Simulation summary

Ba2MgUO6 (Fm-3m), neutral missing Ba atom, Ba-rich regime
functional: r2SCAN meta-GGA
unrelaxed formation energy E_f: 10.07 eV
ΔM_tot: 2 Bohr magnetons

Hf3MoC4 (R-3m)
functional: r2SCAN meta-GGA
average volume per atom: 11.9 Å³/atom

(001) LiYSiO4 surface (P21/c), terminated by a half-occupied layer of O, with O beneath, from the bulk band edges
functional: r2SCAN meta-GGA
ionization potential: 7.81 eV

K2CdSb(SH)S3 (P-1), (010) surface, ending in K over K and S
functional: r2SCAN+rVV10
surface relaxation Δz of the outer K atoms (relative to the slab center, outward positive): -0.14 angstrom

PdF4 (Fdd2), interstitial Pd, in equilibrium with the phases into which the crystal would decompose
functional: r2SCAN with HSE06 band edges
remark: further charges may be stable
ΔH_f (E_F = E_VBM + E_g/2): 2.14 eV

In6TeO12 (R-3), Gd-on-In substitution
functional: r2SCAN with HSE06 band edges
zero-phonon line energy E_ZPL for capture of an electron by the defect with charge +1: 2.21 eV
E_rel (e⁻ capture at q = +1): 0.93 eV
⟨ħω⟩ (e⁻ capture, initial q = +1): 49 meV
lower limit of the Huang-Rhys parameter for electron capture at q = +1: 19.1
classical nonradiative multiphonon (NMP) barrier for electron capture in charge state +1: 0.44 eV
luminescence band maximum for radiative capture of an electron by the defect with charge +1: 1.28 eV

hafnon (hafnium(IV) silicate), complex formed by a missing Si atom and H at an interstitial site
functional: PBE0
metastable E(3−/2−) - E_VBM: 3.04 eV

AlN (aluminium nitride), complex formed by a Li-on-Al substitution and a Mg-on-Al substitution
functional: r2SCAN meta-GGA
E(0/+) - E_VBM: -0.19 eV
E(−/0) - E_VBM: 0.49 eV
E(2−/−) - E_VBM: 1.12 eV
E(3−/2−) - E_VBM: 2.21 eV

Ta3SBr7 (Cm), Se-on-Br substitution, 4b site (0.18, 0.25, 0.27), under growth conditions most favorable to the defect
functional: r2SCAN+rVV10 with HSE06 band edges
ΔH_f (E_F = E_VBM + E_g/2): 0.35 eV

Ba2Cu3P4 (Ibam), (110) surface, ending in P over Ba
functional: r2SCAN meta-GGA
work function: 3.55 eV

(010) Sr2HfS4 surface (Pbam), Sr-terminated, with S beneath, from the bulk band edges
functional: r2SCAN+rVV10
E_vac − E_CBM: 3.31 eV

Cu2InGaTe4 (I-42m), (001) surface, ending in half a plane of Cu over 2 Te, from the bulk band edges
functional: HSE06 hybrid DFT
E_vac − E_CBM: 4.07 eV